First-principles data

compound; system; theory; remark; core-level O 1s binding-energy shift (relative to its element's mean in the defect-free film) [eV]
non-crystalline InGaZnO4 formed by cooling at 3 kelvin per picosecond; "O atom (neighbours Ga at 1.90 Å (which has 4 O), In at 2.20 Å (7 O), In at 2.21 Å (6 O), In at 2.57 Å (6 O); 3.27 Å from the defect) at an O vacancy (charge 0; the missing O was bonded to 2 Ga and 1 Zn; nearest metals Ga at 1.4 Å, Zn at 1.4 Å, Ga at 2.1 Å, Zn at 3.5 Å and Zn at 3.6 Å)"; HSE06 ΔSCF on r²SCAN geometries; "not checked against measurements; a learned potential made the glass"; -0.55